Computed values

When hexagonal CaCo₆As₄ (space group P6̄m2, #187) is calculated with PBEsol, the DOS within ~0.4 eV of EF is 0.695 states/eV per atom.